First-principles data

Task: estimate the HSE06-D3(BJ)//r²SCAN+rVV10 result for the reaction O-Co(C5H5)* + N2H4 → O-Co(NHNH2)* + CpH (co-reactant's ligand exchange; following O-H* + CoCp2 → O-Co(C5H5)* + CpH; the grafted Co is bonded to one O and one OH of the surface) on hydroxylated (101) surface of α-cristobalite SiO2, 4.9 OH nm⁻², all single silanols (1.63 nm² supercell) (remark: r2SCAN+rVV10 missed its lab check on barriers; a lower path may exist; a spin crossing wasn't calculated; the reference surface isn't in its lowest form).
Answer: energy barrier from a local minimum to a saddle point, largest along the path 2.06 eV and backward barrier, largest climb from a minimum to a saddle 0.68 eV

Q: What does r²SCAN+rVV10 give for the reaction SnH2* → SnH* + H* (decomposition of an adsorbed fragment; the group's H moves to a surface Ge atom that is bonded to its site) bridging neighbouring atoms of two dimers in one row (Ge and Ge) on clean Ge(001)-(2×1) apart from the reaction site (2.56 nm² supercell) (remark: this method missed its lab check on barriers; a state with two lone dangling bonds may have a lower, spin-polarized form; the surface rearranged as it relaxed)?
A: The forward reaction barrier, E_a,fwd is 0.60 eV and the backward reaction barrier is 1.44 eV.

Q: What does HSE06-D3(BJ)//r²SCAN+rVV10 give for the etch step (*Si)2(*SiBr)SiBr + F(g) → (*Si)2SiBrF + *SiBr• (F• breaking the Si-Si dimer bond) on Br-terminated Si(100)-(2×1), one Br per dimer atom (1.18 nm² supercell) (remark: this method missed its lab check on barriers; a barrierless path may exist; a lower path may exist; its electronic state is in doubt; other bonds change too; semilocal DFT tends to lower or remove radicals' barriers; the etchant has already bound at the start; the path was followed in a higher electronic state; the saddle may be that of another motion)?
A: The activation barrier from the start of the path is 0.81 eV and the transition-state energy relative to the separated reactants is -2.15 eV.